Compound & System & Functional & Remark & Result \\
\hline
bare Al(111) & ordered monolayer of the amine C10H6F17N (R-NH2 → RNH2*, R = 1H,1H,2H,2H-perfluorodecyl), 3.63 molecules per nm², 1 per cell & optB88-vdW on rev-vdW-DF2 geometries & not checked against measurements; a thicker slab binds a little more weakly & average reaction energy per adsorbate (uncoated surface and gas as reference, negative = favourable) -1.90 eV \\
unmodified RuAl (110) surface & ordered monolayer of the alkyne C14H26 (R-C≡CH → RCC* + ½ H2, R = dodecyl), packing density 3.99 molecules/nm², 1 per supercell & rev-vdW-DF2 & not checked against measurements; r2SCAN+rVV10's magnetism here may be an artefact & average reaction energy per adsorbate (uncoated surface and gas as reference, negative = favourable) -3.22 eV; energy change per unit area on reaction of the gas with the uncoated surface (negative if energy is released) -12.8 eV/nm²; work function of the unfunctionalized surface 4.97 eV \\
H–Ge(111) (one H on each surface Ge) & ordered monolayer of the alkyne C12H5F17 (Ge-H* + R-C≡CH → Ge-CH=CHR*, R = 1H,1H,2H,2H-perfluorodecyl), packing density 2.41 molecules/nm², 1 per supercell & BEEF-vdW on rev-vdW-DF2 geometries & not checked against measurements & average reaction energy per adsorbate (uncoated surface and gas as reference, negative = favourable) -2.46 eV \\
bare Ir(111) & ordered monolayer of the carboxylic acid C11H5F17O2 (R-COOH → RCOO* + ½ H2, R = 1H,1H,2H,2H-perfluorodecyl), 2.24 molecules per nm², 1 per cell & r²SCAN+rVV10 on rev-vdW-DF2 geometries & not checked against measurements; a thicker slab probably binds a little more strongly & average reaction energy per adsorbate (uncoated surface and gas as reference, negative = favourable) -1.60 eV \\
pristine (101) face of TiO₂ in the anatase structure & ordered monolayer of the phosphonic acid C11H26NO3P (R-PO(OH)2 → RPO3H* + H*, R = 11-aminoundecyl, H* on a surface anion), packing density 3.45 molecules/nm², 2 per supercell & r²SCAN+rVV10 on rev-vdW-DF2 geometries & not checked against measurements & average reaction energy per adsorbate (uncoated surface and gas as reference, negative = favourable) -3.28 eV \\
bare Cu(110) substrate & ordered monolayer of the phosphonic acid C18H39O3P (R-PO(OH)2 → RPO3H* + ½ H2, R = octadecyl), packing density 3.19 molecules/nm², 2 per supercell & r²SCAN+rVV10 on rev-vdW-DF2 geometries & not checked against measurements; a thicker slab binds a little more weakly & average reaction energy per adsorbate (uncoated surface and gas as reference, negative = favourable) -3.50 eV \\
bare tetragonal SrTiO3(001), TiO2-ended & ordered monolayer of the carboxylic acid C9H18O2 (R-COOH → RCOO* + H*, R = octyl, H* on a surface anion), packing density 3.3 molecules/nm², 1 per supercell & rev-vdW-DF2 & not checked against measurements & average reaction energy per adsorbate (uncoated surface and gas as reference, negative = favourable) -2.74 eV; energy change per unit area on reaction of the gas with the uncoated surface (negative if energy is released) -9.1 eV/nm² \\
hydroxylated α-Al₂O₃(0001) surface with 15.3 bridging OH groups per nm² & ordered monolayer of the silanetriol C6H7F9O3Si (O-H* + R-Si(OH)3 → O-Si(OH)2R* + H2O, R = 1H,1H,2H,2H-perfluorohexyl), packing density 3.41 molecules/nm², 2 per supercell & r²SCAN+rVV10 on rev-vdW-DF2 geometries & not checked against measurements; the silanes aren't cross-linked & average reaction energy per adsorbate (uncoated surface and gas as reference, negative = favourable) -0.93 eV \\
bare Ag(111) substrate & ordered monolayer of the thiol C11H22S (R-SH → RS* + ½ H2, R = undec-10-enyl), packing density 5.56 molecules/nm², 2 per supercell & BEEF-vdW on rev-vdW-DF2 geometries & not checked against measurements; without the metal adatoms that real thiolates bind & average reaction energy per adsorbate (uncoated surface and gas as reference, negative = favourable) -0.70 eV \\
bare TiN(100) & ordered monolayer of the amine C4H11N (R-NH2 → RNH2*, R = butyl), 3.74 molecules per nm², 1 per cell & BEEF-vdW on rev-vdW-DF2 geometries & not checked against measurements & average reaction energy per adsorbate (uncoated surface and gas as reference, negative = favourable) -0.74 eV; work function of the unfunctionalized surface 3.15 eV \\
bare Ta(110) substrate & ordered monolayer of the sulfonic acid C12H26O3S (R-SO3H → RSO3* + ½ H2, R = dodecyl), packing density 5.21 molecules/nm², 2 per supercell & r²SCAN+rVV10 on rev-vdW-DF2 geometries & not checked against measurements & average reaction energy per adsorbate (uncoated surface and gas as reference, negative = favourable) -3.61 eV; work function of the unfunctionalized surface 5.00 eV \\
bare MgO(100) & ordered monolayer of the sulfonic acid C12H26O3S (R-SO3H → RSO3* + H*, R = dodecyl, H* on a surface anion), 3.79 molecules per nm², 1 per cell & optB88-vdW on rev-vdW-DF2 geometries & not checked against measurements & average reaction energy per adsorbate (uncoated surface and gas as reference, negative = favourable) -3.20 eV \\
bare W(110) substrate & ordered monolayer of the carboxylic acid C7HF5O2 (R-COOH → RCOO* + ½ H2, R = pentafluorophenyl), packing density 2.83 molecules/nm², 1 per supercell & r²SCAN+rVV10 on rev-vdW-DF2 geometries & not checked against measurements; a carboxylate has bent over, and binds through its carbon too & average reaction energy per adsorbate (uncoated surface and gas as reference, negative = favourable) -2.75 eV \\
unmodified AlN (101̄0) surface & ordered monolayer of the phosphonic acid C6H2F5O3P (R-PO(OH)2 → RPO3H* + H*, R = pentafluorophenyl, H* on a surface anion), packing density 3.24 molecules/nm², 2 per supercell & BEEF-vdW on rev-vdW-DF2 geometries & not checked against measurements; protons moved, so the layer isn't quite the equation's product & average reaction energy per adsorbate (uncoated surface and gas as reference, negative = favourable) -6.70 eV \\
bare Rh(111) substrate & ordered monolayer of the phosphonic acid C8H19O3P (R-PO(OH)2 → RPO3H* + ½ H2, R = octyl), packing density 4.02 molecules/nm², 1 per supercell & BEEF-vdW on rev-vdW-DF2 geometries & not checked against measurements & average reaction energy per adsorbate (uncoated surface and gas as reference, negative = favourable) -1.40 eV; work function of the unfunctionalized surface 5.37 eV \\
hydroxylated wurtzite ZnO(0001), with 5.6 bridging OH per nm² & ordered monolayer of the aminosilane C12H29NSi (O-H* + R-SiMe2(NMe2) → O-SiMe2R* + HNMe2, R = octyl), 2.22 molecules per nm², 2 per cell & BEEF-vdW on rev-vdW-DF2 geometries & not checked against measurements; the polar slab has an unscreened field & average reaction energy per adsorbate (uncoated surface and gas as reference, negative = favourable) -1.14 eV \\